DFT results

hybrid DFT (HSE06) predicts that Ca2LaYGa4Si2Ge2 (space group C2/m) has an enthalpy of formation of -0.60 eV per atom.